Calculated properties

With LDA, we obtain for MgCd2S3 [P3m1] (on the lattice of MgZn2S3) a computed band gap of 1.7 eV.